Computed values

## rhombohedral HgCdSTe in R3m
B3LYP results
remark: doubtful: the run may have ended in a false, metastable or unconverged electronic or spin state
computed maximum gap around the Fermi energy: 0.606 eV
computed gap between the highest occupied and lowest unoccupied levels: 0.606 eV

## monoclinic HgZnSSe in Pm, neutral Se(S) center (next to 1 Hg and 3 Zn), 32-atom cell
DD-r²SCANH results
computed maximum gap around the Fermi energy: 1.174 eV
computed gap between the highest occupied and lowest unoccupied levels: 1.174 eV